{"formula": "adsorbate-free Ru(0001)", "case": "band of the bend of CH bonded to two C and Co (mixed with the skeletal bend at CH bonded to two C and Co; the 6th highest in wavenumber of 6 such; 5 modes per cell) at the reacting site after the step CoCp(CO)2 → Co(C5H5)(CO)* + CO*, cell covering 1.0 square nanometres", "xc": "rev-vdW-DF2", "remark": "such values missed their lab check in r2SCAN+rVV10; the product may have lower forms", "ω_harm (intensity-weighted mean) [1/cm]": 813}
{"formula": "adsorbed AlH(CH3) on NiAl(110) (mixed Al/Ni termination, 22.4 Ni/nm² preadsorbed)", "case": "0.94 nm² of surface per periodic cell", "xc": "rev-vdW-DF2", "remark": "an adsorbed state may be short-lived", "Bader charge on the adsorbate (net) [e]": 0.90, "ΔWF on adsorption [eV]": -0.25, "highest harmonic vibrational frequency of the adsorbate [1/cm]": 3028}
{"formula": "Si2 Ta1", "sg": "#180", "case": "Cl interstitial (Cl_{i}), lowest-energy site, Cl referenced to HCl with H2 as by-product", "xc": "PBEsol on rescaled r2SCAN geometries", "remark": "not checked against measurements", "solution energy E_sol excluding zero-point energy [eV]": 7.20, "energy of solution corrected for zero-point vibrations using r2SCAN frequencies [eV]": 7.20}
{"formula": "rutile TiO2", "case": "Ru replacing Ti (Ru_{Ti}), charge +1, spin 3/2, about D2h symmetry, nucleus: Ti with 6 O at 1.93 to 2.02 Å, 3.59 Å from the atom with the most spin, mean of 4 alike", "xc": "PBEsol on HSE06 geometries", "net spin within the atom's Voronoi cell [electrons]": 0.013}
{"formula": "SiO2 on Si(110)", "case": "O atom (bonded to 2 Si at 1.62 to 1.66 Å with an angle of 136°; 3.8 Å from the defect's centre; 0.2 Å into the amorphous SiO2 from the interface) at interstitial H (charge -1; 1.3 Å into the amorphous SiO2 from the interface) in a stack", "xc": "HSE06 hybrid DFT", "remark": "one small model of the interface", "O IAO charge (ground state) [e]": -0.91}
{"formula": "c-BN", "case": "Be replacing B neighboring O replacing N (Be_{B}–O_{N}), defect charge of 0", "xc": "r2SCAN meta-GGA", "remark": "such values missed their lab check, which had only other elements", "initial-state contribution to the B 1s XPS binding-energy shift from the pristine crystal, averaged over 3 atoms 2.0 Å from the defect centre [eV]": 0.94, "initial-state contribution to the B 1s XPS binding-energy shift from the pristine crystal, averaged over 3 atoms 3.2 Å from the defect centre [eV]": -0.25}
{"formula": "cubic Y2O3", "case": "Co replacing Y (Co_{Y}), Y site in a shell of 6 O, mean radius 2.28 Å, charge states +3 and +2 with net moments of 5 μB and 6 μB respectively", "xc": "HISS", "remark": "the same atoms are lower as another defect; may be a broken-symmetry spin state; the spin is unsure; a lower electronic state was found; such values missed their lab check", "vertical luminescence energy for conduction-band electron capture, initial defect charge +3 [eV]": 4.17}
{"formula": "amorphous In-Ga-Zn-O (In:Ga:Zn = 3:1:1)", "case": "O atom (bonded to 2 In and 2 Zn; 2.95 Å from the defect) at an O vacancy (charge +2; the missing O was bonded to 3 In and 1 Zn; nearest metals In at 2.2 Å, In at 2.4 Å, Zn at 2.7 Å, In at 2.7 Å and Zn at 2.9 Å)", "xc": "r2SCAN meta-GGA", "remark": "such values missed their lab check; a learned potential made the glass", "NQCC C_Q for ¹⁷O [MHz]": 3.33, "asymmetry η_Q of the quadrupole coupling tensor": 0.64}
{"formula": "lanthanum-doped ZrO2 in the polar Pca2_1 phase, La on 6.25% of cation sites with compensating V_O on 1.56% of O sites", "case": "(001) thin film, 0% epitaxial strain, one Zr30La2O63 SQS supercell, lowest unconstrained path found for ferroelectric switching of 32 f.u.", "xc": "HSE06 on r2SCAN+rVV10 geometries", "remark": "not checked against measurements", "ΔE_sw (switching barrier) [meV per formula unit]": 24.2}
{"formula": "HCOOH* → CHOH* + O* on Mo(321) precovered with 7.2 Cl/nm²", "case": "1.11 nm² of surface per periodic cell", "xc": "rev-vdW-DF2", "remark": "not checked against measurements; the layer rearranges into a higher form than its reference, and a lower one may exist", "ΔE of reaction with adsorbates at infinite separation [eV]": -0.98}
{"formula": "SiH3CH3* dissociation into SiH2CH3* and H* on Si-terminated Mo3Si(110) with 17.7 preadsorbed Mo atoms per nm²", "case": "1.35 nm² of surface per periodic cell", "xc": "r2SCAN+rVV10//rev-vdW-DF2", "remark": "the same calculation in rev-vdW-DF2 missed its lab check on clean surfaces' barriers; no saddle, as the path falls straight to the products; a reactant or product has no intact minimum; further bonds break past the saddle", "apparent activation energy along the proposed path, relative to the reactant in the gas phase [eV]": -1.50}
{"formula": "substitutional W on an Ga site with added H near the amorphous HfO2/amorphous InGaZnO4 interface", "case": "in the amorphous InGaZnO4, 1.4 Å away from interface 1", "xc": "r2SCAN meta-GGA", "remark": "one site in one model; one charge is only metastable; the glass itself may hold the carrier; includes a wider rearrangement of the stack; not checked against measurements", "E(+3/+2) − E_V, with E_V of amorphous InGaZnO4 [eV]": 1.73}